Simulation summary

* Fm-3m HoS(100) on P-1 HfZrO4(101) [baddeleyite (-101)]: r2SCAN+rVV10 with HSE06 band edges (remark: this method failed a lab check: a barrier's change between two metals on one substrate; 4f levels left out) electron Schottky barrier 0.435 eV, hole Schottky barrier 4.93 eV
* cubic YIr2(110) on top of tetragonal Ga2AsP(112) [zincblende (110)]: r2SCAN+rVV10 with HSE06 band edges (remark: this method failed a lab check: a barrier's change between two metals on one substrate) electron Schottky barrier 1.08 eV, hole Schottky barrier 0.679 eV
* Sn(100) deposited on fluorite-type CeO2(110): r2SCAN+rVV10 with HSE06 band edges electron Schottky barrier 0.875 eV
* cubic Al(110) on top of orthorhombic BiCuS2(100), lattice match 3: r2SCAN+rVV10 with HSE06 band edges (remark: this method failed a lab check: a barrier's change between two metals on one substrate) electron Schottky barrier 0.444 eV, hole Schottky barrier 0.758 eV
* cubic Cu(111) on top of rhombohedral NaTlO2(10-14): r2SCAN+rVV10 with HSE06 band edges (remark: this method failed a lab check: a barrier's change between two metals on one substrate) electron Schottky barrier -0.327 eV, hole Schottky barrier 2.15 eV
* hexagonal WN(10-10) on top of cubic K3OI(100): r2SCAN+rVV10 with HSE06 band edges (remark: this method failed a lab check: a barrier's change between two metals on one substrate) electron Schottky barrier 1.70 eV, hole Schottky barrier 0.654 eV
* cubic Pt(100) on top of orthorhombic YScO3(001), lattice match 4: r2SCAN+rVV10 with HSE06 band edges (remark: this method failed a lab check: a barrier's change between two metals on one substrate) electron Schottky barrier 3.77 eV, hole Schottky barrier 2.54 eV
* cubic V(110) on top of tetragonal Cu2WS4(001): r2SCAN+rVV10 with HSE06 band edges (remark: this method failed a lab check: a barrier's change between two metals on one substrate) electron Schottky barrier 1.20 eV, hole Schottky barrier 1.10 eV
* monolayer HfS2 on Pd(110): r2SCAN+rVV10 with HSE06 band edges (remark: this method failed a lab check: a barrier's change between two contacts, against spectra) electron Schottky barrier 0.585 eV, hole Schottky barrier 1.47 eV
* Cr(110) deposited on fluorite-type SrF2(110): r2SCAN+rVV10 with HSE06 band edges electron Schottky barrier 2.84 eV
* cubic Nb3Te(111) on top of rhombohedral MgPSe3(0001): r2SCAN+rVV10 with HSE06 band edges (remark: this method failed a lab check: a barrier's change between two metals on one substrate) electron Schottky barrier 1.22 eV, hole Schottky barrier 1.79 eV
* AuAl2 on GaP(001): r2SCAN with HSE06 band edges (remark: this method failed a lab check: a barrier's change between two contacts on one III–V crystal; this method failed a lab check: a barrier's change between two nitrides or other such compounds on Si or Ge) electron Schottky barrier 1.20 eV, hole Schottky barrier 1.04 eV
* hexagonal TaS2(0001) on top of monoclinic SrSiO3(10-1): r2SCAN+rVV10 with HSE06 band edges (remark: this method failed a lab check: a barrier's change between two metals on one substrate) electron Schottky barrier 3.63 eV, hole Schottky barrier 2.82 eV
* Fm-3m Au(110) on P213 ZrOS(110): r2SCAN+rVV10 with HSE06 band edges (remark: this method failed a lab check: a barrier's change between two metals on one substrate) electron Schottky barrier 1.34 eV, hole Schottky barrier 2.15 eV
* cubic Al(100) on top of tetragonal LaCuOSe(102): r2SCAN+rVV10 with HSE06 band edges (remark: this method failed a lab check: a barrier's change between two metals on one substrate) electron Schottky barrier 1.45 eV, hole Schottky barrier 1.18 eV
* cubic Ta(110) on top of orthorhombic ZnCl2(110), lattice match 3: r2SCAN+rVV10 with HSE06 band edges (remark: this method failed a lab check: a barrier's change between two metals on one substrate) electron Schottky barrier 1.21 eV, hole Schottky barrier 4.36 eV